DFT results

pristine W(110), reaction Hf(NMe2)4 → Hf(NMe2)3* + NMe2* (Hf(NMe2)4 = tetrakis(dimethylamido)hafnium) at a full inhibitor layer of chlorotrimethylsilane (bound by SiMe3Cl → SiC3H9* + Cl*; 2.0 per nm²), 1.48 nm² supercell by rev-vdW-DF2//r²SCAN+rVV10 (remark: not checked against measurements; from a constrained structure, not a true saddle; the inhibitors move aside, over an unknown barrier; the top may be a constrained point on the way into the layer) -> energy of the transition state with respect to the separated reactants 0.28 eV
clean C54-TiSi2(001) surface, MoCl5 adsorbed on a full inhibitor layer of ethanol (bound by EtOH → C2H5O* + H*; 5.1 per nm²), 1.57 nm² supercell by transition-state theory on rev-vdW-DF2//r²SCAN+rVV10 (remark: not checked against measurements; the adsorbed precursor is ionized, so this holds only at about one per cell; the slab has a lower form; with estimated vibrations) -> molecular desorption activation energy from the local Arrhenius slope at 400 °C 1.10 eV, log10 of the rate coefficient for molecular desorption in s⁻¹ at 250 °C 6.2, log10 of the rate coefficient for molecular desorption in s⁻¹ at 400 °C 8.6, log10 of the rate coefficient for molecular desorption in s⁻¹ at 550 °C 10.1